Calculated properties

compound & symmetry & case & theory & specific surface energy [J/m2] \\
\hline
(10$\bar{2}$)-oriented InNb$_3$O$_9$ surface & P2$_1$ & - & r²SCAN & 0.80 \\
(110)-oriented kesterite Cu$_2$GeTe$_4$Zn surface & - & - & r2SCAN+rVV10 & 0.54 \\
defect chalcopyrite CdAl2Te4 & I-4 & (100) surface & r2SCAN+rVV10 & 0.55 \\
(401)-oriented BCY surface & C2/m & - & r²SCAN & 1.72 \\
(010)-oriented AcCuMg$_2$ surface & Cmcm & - & r²SCAN & 0.86 \\
(001)-oriented RbSb$_2$Se$_4$ surface & P$\bar{1}$ & - & r2SCAN+rVV10 & 0.29 \\
(115)-oriented Fe$_4$Mn surface & Fmmm & - & r²SCAN & 2.21 \\
(310)-oriented Fe$_{13}$Ge$_2$ surface & C2/m & - & r²SCAN & 2.27 \\